Calculated properties

tetragonal SrEuCl2F2 in P4mm, tetragonal by r²SCAN (remark: the magnetic order is undecided) → net moment 1.2 μB per atom
h-tungsten(VI) oxide in P6/mmm, hexagonal by r²SCAN → net moment 0.0 μB per atom
monoclinic Rb3GeTe3 in C2/m, monoclinic by PBE → net moment 0.0 μB per atom
rhombohedral Th4VS5 in R-3m, rhombohedral by r²SCAN → net moment 0.2 μB per atom
orthorhombic TlCuMgSe2 in Cccm, orthorhombic by PBEsol → net moment 0.0 μB per atom
cubic Cu2FeO4 in Fd-3m, cubic by r²SCAN → net moment 0.3 μB per atom
Pd2CdIn in Fm-3m by r²SCAN → net moment 0.0 μB per atom
tetragonal KZnMoF6 in P4/nmm, tetragonal by r²SCAN → net moment 0.0 μB per atom
LiTmTe2 in I-42d by r2SCAN+rVV10 (remark: 4f moments left out) → net moment 0.0 μB per atom
monoclinic K3Mn4O8 in C2/m, monoclinic by r²SCAN → net moment 0.5 μB per atom
pyrochlore TlTaO3 by HSE06 → net moment 0.0 μB per atom
rhombohedral GdZnPO in R-3m, rhombohedral by r²SCAN → net moment 0.0 μB per atom
tetragonal Cs3RhTl2Pb2 in P4/mmm, tetragonal by r²SCAN → net moment 0.0 μB per atom
rhombohedral Li2Ca5 in R-3m, rhombohedral by r2SCAN+rVV10 → net moment 0.0 μB per atom
tetragonal Ce3O3Br2 in P4/nmm, tetragonal by r2SCAN+rVV10 → net moment 0.5 μB per atom
monoclinic Pd3TeSe5 in P21, monoclinic by r2SCAN+rVV10 → net moment 0.0 μB per atom